DFT results

isolated H⁰–Os⁰ atom pair, lowest electronic state found, classical scattering, repulsive part of the potential, vs. center-of-mass energy by scalar-relativistic Hartree-Fock (remark: not checked against measurements) -> momentum-transport cross section for collisions at 100 eV 1.19 Å², momentum-transport cross section for collisions at 300 eV 0.592 Å², momentum-transport cross section for collisions at 1000 eV 0.229 Å², momentum-transport cross section for collisions at 3000 eV 0.0847 Å²
hydroxylated h-La2O3(0001) (rearranged, surface OH) after OH → Br substitution at 10.0 nm⁻², simulation cell with a 1.20 nm² cross-section parallel to the surface by r2SCAN+rVV10 (remark: a rebuilt layer, which a real surface needn't reach; from a provisional projection) -> pre-modification mean ICOHP of the back bonds to O that survive, at surface La that becomes bonded to 2 added Br -3.46 eV, average La-O back-bond ICOHP after surface modification (unbroken bonds, surface La with 2 added Br) -4.15 eV
non-crystalline In–Ga–Zn oxide with [In]:[Ga]:[Zn] = 1:1:4, O atom (neighbours Ga at 1.90 Å (which has 4 O), Zn at 2.02 Å (5 O), Zn at 2.07 Å (4 O), Zn at 2.10 Å (5 O); 3.96 Å from the defect) at an O vacancy (charge 0; the missing O was bonded to 1 In, 1 Ga and 1 Zn; nearest metals Ga at 1.4 Å, Zn at 1.5 Å, In at 2.8 Å, Ga at 3.3 Å and Zn at 3.5 Å) by r²SCAN (remark: such values missed their lab check; a learned potential made the glass) -> ¹⁷O C_Q 2.03 MHz, η (EFG) 0.68
alpha-quartz SiO2, Au_Si defect, charge +1, spin 1, about C1 symmetry, nucleus: O with 1 Si at 1.65 Å and 1 Au at 1.87 Å, 1.87 Å from the atom with the most spin, the higher in isotropic coupling's size of 2 such by HSE -> PAW-sphere p spin population of the atom 0.310 electrons